| Compound | Space group | System | Theory | Remark | Vacuum work function [eV] |
|---|---|---|---|---|---|
| (100)-oriented orthorhombic SrCa₂Zn₂ surface | Cmmm | t_film = 8.8 Å | hybrid DFT (HSE06) | - | 2.77 |
| (101̄1)-oriented rhombohedral Pd₂Ni₂Zn₃ surface | R3̄m | t_film = 7.0 Å | DFT (PBEsol) | - | 4.35 |
| (100)-oriented tetragonal FeCoPt₄Ni₂ surface | I4/mmm | t_film = 5.7 Å | DFT (PBEsol) | - | 5.32 |
| La5YAs6 | C2/m | (010) surface, 12.8 Å film | DFT (LDA) | doubtful | 3.41 |